Calculated properties

In₅Al₃P₃As₅ [Pm], neutral arsenic-on-phosphorus antisite (next to 3 Al and 1 In), supercell size: 32 atoms / HSE12s / theoretical widest gap in the density of states around EF: 1.601 eV / theoretical highest occupied to lowest unoccupied eigenvalue gap: 1.601 eV
Ba2Pd6BAs [C2/m], neutral H interstitial, 30-atom cell, from the pure elements / GGA-PBEsol / formation energy: -0.19 eV
KBiSSe (112̄0) surface [R3m], thickness t = 10.4 Å / DFT-LDA (remark: doubtful: it includes the strain energy of another functional's geometry) / surface formation energy: 0.57 J/m2
YPo [Fm-3m], (10-10) surface, 6.3 Å film / HSE06 hybrid DFT (remark: doubtful: it includes the strain energy of another functional's geometry) / surface formation energy: 0.63 J/m2